First-principles data

## moly disilicide in I4/mmm, antimony replacing silicon, chemical-potential range limited by precipitation of the pure elements or by vacancies forming spontaneously, without other compounds as competing phases
r²SCAN results
remark: not checked against measurements; may not be converged with the cell's size
heat of solution of bulk antimony at the Mo-rich limit: 1.58 eV
heat of solution of bulk antimony at the Si-rich limit: 2.29 eV

## molybdenum monocarbide in P6̄m2, hafnium replacing molybdenum
optB86b-vdW on r2SCAN geometries results
remark: not checked against measurements
defect formation energy of dissolved Hf, chemical potentials fixed by bulk Hf and bulk Mo: 0.52 eV

## an extra La atom in porous organosilicate glass (SiCOH) with two methyl groups to three Si, charge +2, Fermi level at mid-gap, mean over cells' lowest sites
DD-PBE0 on r2SCAN geometries results
remark: not checked against measurements; the glass is a bond-switching model
solution energy relative to a free La atom: -4.69 eV

## nickel disilicide in Fm3̄m, chromium replacing silicon
RPBE on r2SCAN geometries results
remark: not checked against measurements
defect formation energy of dissolved Cr, chemical potentials fixed by bulk Cr and bulk Si: 0.36 eV

## hafnium(III) nitride in Fm3̄m, gallium replacing nitrogen
RPBE on r2SCAN geometries results
remark: not checked against measurements
Ga impurity formation energy, referenced to bulk Ga and N₂: 6.09 eV

## OsAl in Pm3̄m, beryllium replacing osmium
RPBE on r2SCAN geometries results
remark: not checked against measurements
defect formation energy of dissolved Be, chemical potentials fixed by bulk Be and bulk Os: 0.70 eV

## excess Ni atom in non-crystalline MgAl₂O₄, q = +3, midgap Fermi level, mean over the most stable site in each supercell
r²SCAN results
remark: not checked against measurements; a learned potential made the glass; charge or spin leaves the guest in some cells
solution energy with bulk nickel as the reference state: 4.67 eV
solution energy relative to a free Ni atom: 0.08 eV

## a-GeS₂, one H2O molecule, most favorable site in one cell, center to nearest glass atom 2.37 Å before insertion, shortest contact after insertion 2.00 Å for O–Ge
r2SCAN on r2SCAN+rVV10 geometries results
remark: not checked against measurements; a learned potential made the glass; bonds of the glass change
insertion energy (from the gas phase, negative when bound): -0.42 eV

## excess Ir atom in non-crystalline SrTiO₃, charge state 0, averaged over the lowest-energy site in each cell
PBEsol on r2SCAN geometries results
remark: not checked against measurements; a learned potential made the glass
solution energy with bulk iridium as the reference state: 3.56 eV
solution energy relative to a free Ir atom: -4.82 eV

## tantalum disilicide in P6₂22, chromium replacing tantalum
optB86b-vdW on r2SCAN geometries results
remark: not checked against measurements
defect formation energy of dissolved Cr, chemical potentials fixed by bulk Cr and bulk Ta: 1.07 eV

## titanium monosilicide in Pnma, zinc in an interstitial position
PBEsol on r2SCAN geometries results
remark: not checked against measurements
E_sol(Zn) vs. bulk Zn: 3.63 eV

## ScAl in Pm3̄m, yttrium replacing aluminum, chemical-potential range limited by precipitation of the pure elements or by vacancies forming spontaneously, without other compounds as competing phases
RPBE on r2SCAN geometries results
remark: not checked against measurements
heat of solution of bulk yttrium at the Sc-rich limit: 0.70 eV
heat of solution of bulk yttrium at the Al-rich limit: 1.56 eV